- Na2ZnGeS4 (C2/c): r²SCAN (remark: without LO-TO splitting) top optical phonon 433 cm⁻¹
- Ga2 La1 (No. 191): linear response in r2SCAN electron-phonon coupling λ in r2SCAN 0.71
- B2 Mo3 O12 (No. 8): r²SCAN density 3.50 g/cm³, energy above competing phases 60 meV/atom, cohesive energy 5.88 eV/atom
- monoclinic BiScO$_{3}$: r²SCAN mean electron mass 0.55 electron masses
- Cl2 Hf1 Se2 (No. 12): r2SCAN+rVV10 (remark: without LO-TO splitting) top optical phonon 314 cm⁻¹
- KAg2Sb (Cmcm): PBEsol energy of formation -0.19 eV per atom
- Li1 Se2 V1 (No. 194): r²SCAN density 5.01 g/cm³, cohesive energy 3.94 eV/atom
- Li2 Rh1 (No. 164): PBE volume 13.8 Å³ per atom
- fluorite PaO$_{2}$: PBEsol resistivity at 300 K of a square wire 8 nm wide 55.7 μΩ cm
- Ag1 Fe1 Se2 (No. 33): r2SCAN+rVV10 largest atomic moment 3.42 μB, magnetisation 0.00 T, lead of parallel spins over the best other order -466 meV per magnetic atom
- BiSb (Amm2): vdW-DF-cx net moment 0.00 μB per atom
- Be2 F7 K3 (No. 5): r²SCAN electronic permittivity 1.87
- Hg1 Na1 S3 Y1 (No. 11): r2SCAN+rVV10 density 4.90 g/cm³, energy above competing phases 61 meV/atom, cohesive energy 4.03 eV/atom
- O7 Se2 W1 (No. 1): r²SCAN electronic permittivity 4.58
- Na1 O6 W2 (No. 123): r²SCAN density 7.17 g/cm³, energy above competing phases -1 meV/atom, cohesive energy 6.12 eV/atom, states at Fermi level 0.15 per eV per atom
- Ba4(O2)Br6 (P63mc): r2SCAN+rVV10 energy above competing phases -10 meV/atom
- Al2 O8 P1 V1 (No. 81): r²SCAN energy of formation -2.83 eV per atom
- Cu2 Sn2 Th1 (No. 129): r²SCAN density 9.54 g/cm³, energy above competing phases 12 meV/atom, cohesive energy 4.42 eV/atom, states at Fermi level 0.22 per eV per atom
- Ag1 Br2 Li1 (No. 31): r²SCAN static permittivity 5.5
- F1 Nb1 O3 Rb2 (No. 107): r²SCAN net moment 0.00 μB per atom
- Lu1 Si3 (No. 63): r2SCAN+rVV10 volume 17.7 Å³ per atom
- Br1 O1 Ti1 (No. 59): HSE06+D3 computed band gap 2.14 eV [expt.: band gap 1.65 eV]
- Br1 In1 (No. 63): r²SCAN energy of formation -0.77 eV per atom [expt.: formation enthalpy -173.6 kJ/mol, or -0.8996 eV/atom (298 K)]
- N4 Si2 W1 (No. 160): r²SCAN energy of formation -1.11 eV per atom